[PBEsol ΔSCF on r2SCAN+rVV10 geometries] adsorbate-free (111) surface of CoSi2 with Si/Co/Si as its top three atomic layers, F atom (bonded to Ta, and to Si of the surface; one of 2 alike) of intact adsorbed TaF5, adsorbed at a surface density of 0.91 × 10¹⁴ per cm² (remark: its lab check passed, but had no case like this; partly dissociated, with a bond stretched by over 18%): binding energy of the F 1s photoemission line (zero at the Fermi level, calibrated using one measured line) = 685.49 eV
[PBEsol ΔSCF on r2SCAN+rVV10 geometries] hydroxylated MgO(111), with 13.1 bridging OH per nm², F atom (in CF; bonded to C) of reacted CF2 (split into CHFO (with OH from the slab, with no bond to the surface) and F (on Mg)), coverage 1.09 per nm² (remark: its lab check passed, but had no case like this; other products may be lower; less sure, as electrons probably drifted into a level that the hole pulls down): BE(F 1s) relative to E_vac of the surface prior to adsorption (single-line experimental calibration) = 691.02 eV
[HSE06 ΔSCF on r2SCAN+rVV10 geometries] clean AlN(10-10) surface, F atom (bonded to C; one of 2 alike) of intact adsorbed CF2, adsorbed at a surface density of 1.08 × 10¹⁴ per cm² (remark: its lab check passed, but had no case like this; at best metastable, as a reacted form is lower): BE(F 1s) relative to E_vac of the surface prior to adsorption (single-line experimental calibration) = 690.61 eV
[PBEsol ΔSCF on r2SCAN+rVV10 geometries] Si0.5Ge0.5(100), with OH on each dimer's Si and H on its Ge, on alternate sides of the row, F atom (bonded to Si of the surface; one of 2 alike) of reacted F2 (split into 2 × F (on Si)), coverage 0.82 per nm² (remark: one random arrangement of the alloy; other products may be lower): BE(F 1s) relative to E_vac of the surface prior to adsorption (single-line experimental calibration) = 690.59 eV
[LAK ΔSCF on r2SCAN geometries] Mo(110)/a-SiO2/Mo(110) (+1.8 O/nm²), added F atom (bonded to 2 Mo at 2.14 Å with an angle of 81°; 1.7 Å into the amorphous SiO2 from the electrode's outer plane) at interstitial F (1.7 Å into the amorphous SiO2 from the electrode's outer plane) in a stack (remark: atoms' shifts narrowly missed their lab check; one small model of the interface; the stack has a lower, rebuilt form; the oxide's binding energies are probably too high): F 1s CEBE (zero at EF, scale calibrated to one measured line) = 683.96 eV
[r2SCAN ΔSCF on r2SCAN+rVV10 geometries] bare Al(111) slab, F atom (bonded to 2 Al of the surface; one of 2 alike) of reacted ClF3 (split into Cl (on Al) and 3 × F (on Al)), adsorbed at a surface density of 0.91 × 10¹⁴ per cm² (remark: its lab check passed, but had no case like this; other products may be lower): binding energy of the F 1s photoemission line (zero at the Fermi level, calibrated using one measured line) = 685.60 eV
[PBEsol ΔSCF on r2SCAN+rVV10 geometries] wurtzite ZnO(10-10) fluorinated to 11.9 F/nm², surface F atom (bonded to 3 Zn; 1.2 Å below the adsorbate-free surface's top heavy atom; one of 2 alike) beside reacted HBr (split into Br (on Zn) and H (on O)), adsorbed at a surface density of 0.75 × 10¹⁴ per cm² (remark: its lab check passed, but had no case like this; the surface is metastable, as it has a lower form; other products may be lower): BE(F 1s) relative to E_vac of the surface prior to adsorption (single-line experimental calibration) = 691.18 eV
[HSE06 ΔSCF on r2SCAN+rVV10 geometries] a-Si2N2O terminated by NH2 (1.7 nm⁻²), OH (3.4 nm⁻²) and NH (3.4 nm⁻²), F atom (bonded to Hf; one of 2 alike) of intact adsorbed HfF4, adsorbed at a surface density of 0.85 × 10¹⁴ per cm² (remark: its lab check passed, but had no case like this; one small patch, and a learned potential made the glass; the surface is metastable, as it has a lower form): BE(F 1s) relative to E_vac of the surface prior to adsorption (single-line experimental calibration) = 689.45 eV
[PBEsol ΔSCF on r2SCAN+rVV10 geometries] Si(111), with one Cl on each top Si atom, F atom (bonded to Si of the surface; F-surface Si 1.61 Å) of reacted XeF2 (split into Xe (with no bond to the surface) and 2 × F (on Si)), coverage 0.87 per nm² (remark: its lab check passed, but had no case like this; other products may be lower): BE(F 1s) relative to E_vac of the surface prior to adsorption (single-line experimental calibration) = 690.41 eV
[PBEsol ΔSCF on r2SCAN+rVV10 geometries] hydroxylated monoclinic HfO2(-111), with 2.3 terminal OH, 2.3 bridging OH and 2.3 H2O per nm², F atom (bonded to 2 Hf of the surface) of reacted F2 (split into 2 × F (on Hf)), coverage 0.76 per nm² (remark: its lab check passed, but had no case like this; other products may be lower): BE(F 1s) relative to E_vac of the surface prior to adsorption (single-line experimental calibration) = 689.23 eV
[HSE06 ΔSCF on r2SCAN+rVV10 geometries] beta-Ga2O3 (010) (clean surface), F atom (in F5W; bonded to W; F-W 1.86 Å) of reacted WF6 (split into F5W (on Ga and O) and F (on Ga)), adsorbed at a surface density of 0.73 × 10¹⁴ per cm² (remark: its lab check passed, but had no case like this; the surface is metastable, as it has a lower form; other products may be lower; less sure, as electrons probably drifted into a level that the hole pulls down): BE(F 1s) relative to E_vac of the surface prior to adsorption (single-line experimental calibration) = 690.69 eV
[HSE06 ΔSCF on r2SCAN+rVV10 geometries] clean GaAs(110) surface, F atom (bonded to C; 2.3 Å above the adsorbate-free surface's top heavy atom; one of 3 alike) of intact adsorbed hexafluoroacetylacetone (enol), adsorbed at a surface density of 0.74 × 10¹⁴ per cm² (remark: its lab check passed, but had no case like this): BE(F 1s) relative to E_vac of the surface prior to adsorption (single-line experimental calibration) = 692.65 eV
[HSE06 ΔSCF on r2SCAN+rVV10 geometries] beta-Si3N4 (0001) (clean surface), F atom (in BF2; bonded to B, and to Si of the surface) of reacted BF3 (split into BF2 (on N and Si) and F (on Si)), adsorbed at a surface density of 0.67 × 10¹⁴ per cm² (remark: its lab check passed, but had no case like this; the surface is metastable, as it has a lower form; other products may be lower): BE(F 1s) relative to E_vac of the surface prior to adsorption (single-line experimental calibration) = 694.67 eV
[HSE06 ΔSCF on r2SCAN+rVV10 geometries] amorphous Al2O3 surface with F at an areal density of 7.2 atoms/nm², F atom (bonded to 2 Al of the surface; F-surface Al 1.90 to 1.91 Å) of reacted F2 (split into 2 × F (on Al)), adsorbed at a surface density of 0.90 × 10¹⁴ per cm² (remark: its lab check passed, but had no case like this; one small patch, and a learned potential made the glass; the surface is metastable, as it has a lower form; other products may be lower): BE(F 1s) relative to E_vac of the surface prior to adsorption (single-line experimental calibration) = 691.62 eV
[PBEsol ΔSCF on r2SCAN+rVV10 geometries] clean In0.5Ga0.5As(110) surface, F atom (bonded to As of the surface) of reacted XeF2 (split into Xe (with no bond to the surface), F (on Ga) and F (on As)), adsorbed at a surface density of 0.69 × 10¹⁴ per cm² (remark: its lab check passed, but had no case like this; the alloy is an ordered stand-in; other products may be lower): BE(F 1s) relative to E_vac of the surface prior to adsorption (single-line experimental calibration) = 689.20 eV
[r2SCAN ΔSCF on HSE06 geometries] Al2O3 on cation-terminated In0.5Ga0.5As(001), added F atom (bonded to 1 Ga at 1.87 Å and 1 Al at 2.10 Å with an angle of 120°; 0.5 Å into the amorphous Al2O3 from the interface) at a Ga dangling bond (backed by two As and one O) with added F (charge 0; at the interface) in a stack (remark: atoms' shifts narrowly missed their lab check; one small model of the interface; the alloy is an ordered stand-in): F 1s line position on the binding-energy scale (In0.5Ga0.5As VBM at zero, calibrated to one measured line) = 684.05 eV
[RPBE ΔSCF on r2SCAN+rVV10 geometries] bare Pd(111) slab, F atom (bonded to 3 Pd of the surface; one of 2 alike) of reacted XeF2 (split into Xe (on Pd) and 2 × F (on Pd)), adsorbed at a surface density of 0.95 × 10¹⁴ per cm² (remark: its lab check passed, but had no case like this; other products may be lower): binding energy of the F 1s photoemission line (zero at the Fermi level, calibrated using one measured line) = 682.08 eV
[RPBE ΔSCF on r2SCAN+rVV10 geometries] bare Ta(110) slab, F atom (bonded to 2 Ta of the surface) of reacted NF3 (split into N (on Ta) and 3 × F (on Ta)), adsorbed at a surface density of 0.81 × 10¹⁴ per cm² (remark: its lab check passed, but had no case like this; other products may be lower): binding energy of the F 1s photoemission line (zero at the Fermi level, calibrated using one measured line) = 684.73 eV
[HSE06 ΔSCF on r2SCAN+rVV10 geometries] OH-terminated bixbyite In2O3(111) with a bridging OH density of 3.4 nm⁻², F atom (bonded to In of the surface; accepting 2 H bonds from O) of reacted HF (split into F (on In) and H (on O)), adsorbed at a surface density of 0.56 × 10¹⁴ per cm² (remark: its lab check passed, but had no case like this; other products may be lower): BE(F 1s) relative to E_vac of the surface prior to adsorption (single-line experimental calibration) = 687.71 eV
[r2SCAN ΔSCF on r2SCAN+rVV10 geometries] bare Pt(111) slab, F atom (in ClF; bonded to Cl) of reacted ClF3 (split into ClF (on Pt) and 2 × F (on Pt)), adsorbed at a surface density of 0.94 × 10¹⁴ per cm² (remark: its lab check passed, but had no case like this; other products may be lower): binding energy of the F 1s photoemission line (zero at the Fermi level, calibrated using one measured line) = 683.12 eV
[PBEsol ΔSCF on r2SCAN+rVV10 geometries] clean InP(110) surface, F atom (bonded to 2 In of the surface; one of 2 alike) of reacted ClF3 (split into Cl (on In and P), 2 × F (on In) and F (on P)), adsorbed at a surface density of 0.68 × 10¹⁴ per cm² (remark: its lab check passed, but had no case like this; other products may be lower): BE(F 1s) relative to E_vac of the surface prior to adsorption (single-line experimental calibration) = 688.90 eV
[HSE06 ΔSCF on r2SCAN+rVV10 geometries] bare, unpassivated (101) surface of the anatase polymorph of TiO2, F atom (bonded to C; one of 3 alike) of intact adsorbed CF3COOH, adsorbed at a surface density of 0.86 × 10¹⁴ per cm² (remark: its lab check passed, but had no case like this): BE(F 1s) relative to E_vac of the surface prior to adsorption (single-line experimental calibration) = 693.77 eV
[RPBE ΔSCF on r2SCAN+rVV10 geometries] 0.25 ML O(hcp)/Ru(0001)-(2×2), F atom (bonded to C) of intact adsorbed CH2F2, adsorbed at a surface density of 0.99 × 10¹⁴ per cm² (remark: its lab check passed, but had no case like this): binding energy of the F 1s photoemission line (zero at the Fermi level, calibrated using one measured line) = 687.56 eV